Calculated properties

Within optB88-vdW//rev-vdW-DF2, an adlayer of atomic N on Sc/Si-terminated ScSi(010) (axes c < a < b) (1.16 nm² cell) (remark: not checked against measurements; the surface itself rearranges; at best metastable in rev-vdW-DF2; lies above a mixture of thinner and denser layers in rev-vdW-DF2) is found to have a mean reaction energy per adsorbate for forming the adlayer from N2(g), at 10.3 nm⁻² of -1.32 eV.
Within r2SCAN meta-GGA, silver on the gallium site (Ag_{Ga}) in monoclinic ZnGaInO4 (P2/m) (Ga and Zn ordered in rows, charge 0) is found to have an atoms-in-molecules (AIM) charge of one indium atom 3.7 Å from the defect's center of 1.94 e, a mean Bader charge on 3 O atoms at 4.0 Å from the defect centre of -1.30 e and an atoms-in-molecules (AIM) charge of one oxygen atom 4.1 Å from the defect's center of -1.30 e.
A C atom (bonded to 3 H and Si; one of 3 alike) of intact adsorbed SiMe3(NMe2) on clean Rh(111) (coverage 1.01 per nm²) was studied in PBEsol ΔSCF on r²SCAN+rVV10 geometries (remark: its lab check passed, but had no case like this), where its C 1s core-electron binding energy (CEBE) from EF on a scale anchored to one measured line equals 283.89 eV.
Within r²SCAN+rVV10, one Ar atom in amorphous sp²-bonded BN (at one cell's bottleneck, in a ring of 8 B and 8 N atoms, centred 1.28 Å from the nearest atom of the undisturbed glass, closest contact Ar to B 2.43 Å) (remark: the glass is a bond-switching model; bonds of the glass change) is found to have a jump length across the barrier of 7.7 angstrom, a maximum net host-atom displacement Δr_max for the jump of 0.2 angstrom, a barrier height of that single hop above the higher of its two minima, at coarser numerical settings of 1.82 eV and a ΔE‡ for that one hop from the deeper to the shallower site (coarser settings) of 2.32 eV.
Within PBE0-D3(BJ)//ωB97X-D3(BJ), gas-phase I⁺ formation via e⁻ + GeI → Ge + I⁺ + 2e⁻ (remark: not checked against measurements; an atom's spin-orbit lowering may be too small) is found to have a thermochemical onset at 0 K of 13.34 eV.
Within DD-PBE0 on HSE06 geometries, titanium on the hafnium site (Ti_{Hf}) in baddeleyite-type HfO2 (charge -2, spin 1, about C1 symmetry, nucleus: O with 2 Hf at 1.97 to 2.04 Å and 1 Ti at 2.14 Å, 2.14 Å from the atom with the most spin) is found to have an a_iso(¹⁷O) of 3.09 MHz, an axial component of the ¹⁷O hyperfine tensor, (A∥ − A_iso)/2 of -0.53 MHz, an eQV_zz/h at the ¹⁷O nucleus of 0.51 MHz and a Voronoi spin population of the atom of 0.043 electrons.
Within transition-state theory on ωB97M-V//r²SCAN+rVV10, the reaction APTES → C9H22NO3Si* + H* (by N-H scission, opening one of the surface's Si-O bonds; APTES = (3-aminopropyl)triethoxysilane) on methylated amorphous SiO2 (a model of SiOCH), with 2.8 Si-CH3 and 1.4 OH per nm² (1.45 nm² cell, gas at 10 Pa) (remark: r2SCAN+rVV10 missed its lab check on sticking probabilities; one patch of a glass that a learned potential made; the product can fall back, so it assumes a further step that takes 1 s; the slab may have a lower form; with estimated vibrations) is found to have a log10 of the site-normalised net rate (s⁻¹) at 150 °C, parallel reactions not considered of -7.3, a log10 of the site-normalised net rate (s⁻¹) at 250 °C, parallel reactions not considered of -9.4, a log10 of the site-normalised net rate (s⁻¹) at 350 °C, parallel reactions not considered of -10.9 and a log10 of the site-normalised net rate (s⁻¹) at 450 °C, parallel reactions not considered of -12.0.
The oxygen–vacancy complex (O_{Se}–V_{W}) in 2H-WSe2 (2H polytype, at the measured lattice, charge 0, Cs symmetry, local vibrational mode: the highest of 4) was studied in DFT (PBEsol) (remark: the ground state's spin is unsure), where its harmonic wavenumber ν̃ equals 590 1/cm.
Within transition-state theory on optB88-vdW//r²SCAN+rVV10, the reaction N-H* + Mo(NMe2)4 → N-Mo(NMe2)3* + HNMe2 (Mo(NMe2)4 = tetrakis(dimethylamido)molybdenum) at a full inhibitor layer of acetylacetone (enol) (bound by Hacac + NH2* → C5H7O2* + NH3; 3.4 per nm²) on amorphous Si3N4 with 4.3 NH2 and 4.3 NH per 100 Å² of surface (1.16 nm² cell, gas at 10 Pa) (remark: not checked against measurements; from a constrained structure, not a true saddle; its edge-sharing tetrahedra may be unusually reactive; its electronic state is in doubt; one patch of a glass that a learned potential made; the final products' energy is unknown; the slab has a lower form; with estimated vibrations) is found to have a log10 of the site-normalised net rate (s⁻¹) at 150 °C, parallel reactions not considered of -77.2, a log10 of the site-normalised net rate (s⁻¹) at 250 °C, parallel reactions not considered of -63.0 and a log10 of the site-normalised net rate (s⁻¹) at 350 °C, parallel reactions not considered of -53.3.
HF* dissociation into F* and H* on the Si-terminated (10-11) surface of hexagonal MoSi2 was studied in rev-vdW-DF2 (remark: not checked against measurements), where its ΔE_rxn (species adsorbed separately) equals -1.44 eV.
The etch step (*O)2(*SiH)SiH + F2(g) → (*O)(*SiH)SiHF + *OF (F2 breaking the Si-O back bond; O inserted in two of its back bonds) on (100) silicon with a 2×1 dimer reconstruction and every dimer atom singly H-terminated (1.18 nm² cell) was studied in HSE06-D3(BJ)//r²SCAN+rVV10 (remark: not checked against measurements), where its product energy minus the sum of the isolated reactant energies equals -1.47 eV.
Within optB88-vdW//r²SCAN+rVV10, the reaction [C5H7O2]* + Ru(tmm)(CO)3 → [C5H7O2]Ru(tmm)(CO)2* + CO (Ru(tmm)(CO)3 = tricarbonyl(trimethylenemethane)ruthenium) at a full inhibitor layer of acetylacetone (enol) (bound by Hacac → C5H7O2* + ½ H2; 3.4 per nm²) on pristine TiN(100) (1.78 nm² cell) (remark: not checked against measurements; from a constrained structure, not a true saddle; its electronic state is in doubt) is found to have a transition-state energy relative to the adsorbed state of 5.26 eV.
Within DFT (PBEsol), wurtzite AlN alloyed with Ca and Si at 16.7% and 16.7% of the cation sites, respectively ((0001) film at +3% biaxial strain, one quasi-random Al32Ca8Si8N48 cell) (remark: not checked against measurements) is found to have a vL along c at constant D of 9.11 km/s.
the gas-phase reaction AlF3(py) → AlF3 + pyridine (py: pyridine) was studied in a collision-limit estimate on r²SCAN-D4//PBE0-D3(BJ) (remark: not checked against measurements), where its upper-bound log10 k(p→∞) at 200 °C, with k in s⁻¹ equals -2.4, its upper-bound log10 k(p→∞) at 300 °C, with k in s⁻¹ equals 1.1 and its upper-bound log10 k(p→∞) at 400 °C, with k in s⁻¹ equals 3.6.
Within r²SCAN+rVV10, Zr-substituted wurtzite Al0.75Sc0.25N (cation-site fraction 6.25%) with compensating cation vacancies (cation-site fraction 2.08%) ((0001) film at 0% biaxial strain, one quasi-random Al32Sc12Zr3N48 cell) is found to have an ECN(Al) of 4.0, a mean bond length around Al of 1.902 angstrom, an ECN(Sc) of 4.0, a mean bond length around Sc of 2.086 angstrom, an ECN(Zr) of 4.5 and a mean bond length around Zr of 2.104 angstrom.
the conversion of aqueous [Ca(H2O)8]²⁺ to [Ca(C5H7O2)(H2O)5]⁺ with uptake of one C5H7O2⁻ and loss of 3 H2O (ligand, in any protonation state: acetylacetonate) was studied in r²SCAN-D4/SMD//B3LYP-D4 with 12 explicit outer waters (remark: the same calculation in ωB97M-V/SMD missed its lab check; the method's mean absolute error on like measurements is 1.9 log units), where its binding constant expressed as log10 K at 25 °C equals 7.5.
Within DD-PBE0 on HSE06 geometries, the carbon–carbon complex (C_{i}–C_{i}) in cubic C (Fd-3m) (charge +1, spin 1/2, about C2h symmetry, nucleus: C with 4 C at 1.48 to 1.55 Å, 2.43 Å from the atom with the most spin, mean of 4 alike) is found to have an A_iso(¹³C) of 6.49 MHz, a b(¹³C) (where A∥ = a + 2b) of 1.55 MHz and a Voronoi spin population of the atom of 0.009 electrons.
Within r2SCAN meta-GGA, Nb at the coincidence interface of Mo(110) with Ru(0001) (one solute atom per 1.05 nm², matched at 15:16 surface cells, rotated by 24.7°, Ru strained by 3% and 0.9%) (remark: not checked against measurements; an idealized interface, with no sites tried inside the Ru) is found to have a FS segregation energy on the Ru side of the fracture (reference: substitutional solute in bulk Mo, negative = bound) of 0.38 eV.
dicobalt hexacarbonyl tert-butylacetylene adsorbed on bare AlN(10-10) (coverage 0.59 per nm², intact) was studied in r²SCAN+rVV10 (remark: not checked against measurements; at best metastable, as a reacted form is lower in r2SCAN+rVV10), where its electronic adsorption energy ΔE_ads, exothermic negative equals -5.52 eV.
the aqueous oxidation of the Si-Si bond of Si(SiH3)F2-SiH3 (a cluster model of silicon) by H2O2 with HCl (3 further explicit waters, etchant at 1 mol/L, its parts already together, multistep oxidation) was studied in ωB97M-V/C-PCM//B3LYP-D4 (remark: this method missed its lab check), where its Gibbs free energy barrier at 25 °C (largest rise from the reactants or any preceding minimum) equals 88.0 kJ/mol and its per-bond log10 TST rate (rate in s⁻¹) for 1 M preassociated etchant at T = 25 °C equals -2.6.
wurtzite GaN with Zn on 18.8% of the cation sites and compensating vacancies on 6.25% of the N sites (stress-free, one quasi-random Ga39Zn9N45 cell, single domain) was studied in DFT-LDA (remark: the same calculation in r2SCAN+rVV10 missed its lab check; the gap is narrow, which makes responses unsure), where its piezoelectric charge coefficient (d33) equals 3.8 pm/V, its piezoelectric charge coefficient (d31) equals -2.0 pm/V, its piezoelectric charge coefficient (d15) equals -4.2 pm/V and its film piezoelectric modulus d33,f under substrate clamping, along c equals 2.64 pm/V.
The removal of one surface atom as InCl3(g) on initially bare InP(110), after adsorbing 2.0 HCl per nm² (1.47 nm² cell) was studied in rev-vdW-DF2//r²SCAN+rVV10 (remark: not checked against measurements; an upper bound), where its removal energy of the most easily removed site found, with surface species providing any ligands equals 3.44 eV.
Within HSE06 ΔSCF on r²SCAN geometries, F on C's site in 4H-SiC (P63mc) (4H polytype, charge +1, on the C site with 4 Si at 1.89 Å, atom: Si with 1 F at 1.80 Å and 3 C at 1.82 to 1.86 Å, 1.8 Å from the defect) (remark: such values missed their lab check; the frozen core may make Si's shifts 10 to 20% too large) is found to have a Si 2p XPS chemical shift vs. the equivalent site in the defect-free crystal of 1.52 eV and a Si 2p binding energy minus its site-averaged value in the defect-free lattice of 1.54 eV.
the removal of one bromine atom from an isolated CoOBr molecule to leave CoO was studied in CCSD(T)//ωB97X-D3(BJ) (remark: not checked against measurements), where its 0 K bond dissociation energy equals 3.44 eV.
A vacancy of Si in Si2N2O (Cmc21) (charge -1, spin 1/2, about C1 symmetry, nucleus: Si with 2 O at 1.66 to 1.81 Å and 3 N at 1.81 to 2.01 Å, part of the defect, 3.55 Å from the atom with the most spin) was studied in r²SCAN on HSE06 geometries (remark: this charge is never the stable one), where its Voronoi spin population of the atom equals 0.000 electrons.
Within scalar-relativistic PBE0, an isolated neutral Fe–Xe atom pair (lowest electronic state found, relative to the separate atoms) (remark: not checked against measurements) is found to have a pair interaction energy at an interatomic distance of 2.2 Å of 1.680 eV, a pair interaction energy at an interatomic distance of 2.4 Å of 0.930 eV, a pair interaction energy at an interatomic distance of 2.6 Å of 0.582 eV, a pair interaction energy at an interatomic distance of 2.8 Å of 0.390 eV, a pair interaction energy at an interatomic distance of 3 Å of 0.261 eV and a pair interaction energy at an interatomic distance of 3.25 Å of 0.147 eV.
Within rev-vdW-DF2, N in place of one Si atom 3.1 Å below the Si-terminated C54-TiSi2(111) surface (axes a < b < c, N relaxes off the site) (remark: this method missed its lab check on pure metals; the clean surface is partly reconstructed; a host atom moved far off its site) is found to have an energy change on replacing one silicon atom with nitrogen drawn from gaseous NH3 less 3/2 H2, the removed atom going to solid silicon of 2.15 eV.
the reaction SiOH* → OH* + Si* on Si-terminated Mo5Si3(110) was studied in optB88-vdW//rev-vdW-DF2 (remark: not checked against measurements), where its ΔE_rxn (species adsorbed separately) equals 0.41 eV.
The etch step COF2(g) → COF (on 1 O and 1 Zn) + F (on 2 Zn) (COF2 breaking its C-F bond) on bare wurtzite ZnO(10-10) (1.34 nm² cell) was studied in RPBE//r²SCAN+rVV10 (remark: not checked against measurements; the path starts from an adduct), where its initial-state adsorption energy Ead (negative for binding) equals -0.47 eV.
an adlayer of NbCp on Si-terminated NbSi2(10-12) (1.53 nm² cell) was studied in optB88-vdW//rev-vdW-DF2 (remark: not checked against measurements; the surface itself rearranges; may be far too high, as forms that rebuild the surface were set aside), where its ΔEf per adsorbate at 3.3 nm^-2 vs. Nb(s), CH4(g), H2(g), mean equals 3.84 eV and its ΔEf per adsorbate at 3.9 nm^-2 vs. Nb(s), CH4(g), H2(g), mean equals 4.08 eV.
an N vacancy near the interface of Al2O3 on Al0.25Ga0.75N(0001) (4.0 Å into the Al0.25Ga0.75N from interface 1, the Ga face, (0001), of Al0.25Ga0.75N against Al2O3, at a site bonded to 2 Al + 2 Ga) was studied in HSE06 hybrid DFT (remark: one site in one model; a metastable level; this method missed its lab check), where its vertical transition level relative to the valence band maximum of Al0.25Ga0.75N, q = +2 → +1 equals 1.65 eV, its reorganization energy in the final charge state, q = +2 → +1 equals 1.06 eV, its vertical transition level relative to the valence band maximum of Al0.25Ga0.75N, q = +1 → +2 equals -0.35 eV, its reorganization energy in the final charge state, q = +1 → +2 equals 0.94 eV and its mass-weighted distortion ΔQ (+2/+1) equals 3.6 amu^½ Å.
Within RPBE on r²SCAN geometries, vacancy-mediated copper diffusion in tetragonal Al3Ti (I4/mmm) (on Al's site, paired with a vacancy of Al) (remark: not checked against measurements; activation energies built on it missed their lab check) is found to have an in-plane migration barrier, (001) plane of 1.19 eV, an upper-bound activation energy for migration in three dimensions of 1.64 eV and an energy of the highest solute–vacancy exchange transition state above the lowest-energy solute–vacancy pair of 1.19 eV.